[r2SCAN] Au2Al3Pb (P-3m1): shear modulus G = 24 GPa, Young's modulus = 66 GPa
[r2SCAN+rVV10] Na2Mo6Se3S3 (P-3): shear modulus G = 24 GPa, Young's modulus = 62 GPa
[r2SCAN] Hf2BBi2 (P-3m1): shear modulus G = 24 GPa, Young's modulus = 62 GPa
[r2SCAN] Ga2AlP3 (P3m1): shear modulus G = 56 GPa, Young's modulus = 138 GPa